| compound | space group | theory | remark | ΔE_mix vs. Fd-3m C and Fd-3m Sn [meV/atom] |
|---|---|---|---|---|
| Sn3C5 | No. 215 | HSE06 | doubtful: it includes the strain energy of another functional's geometry | 1237 |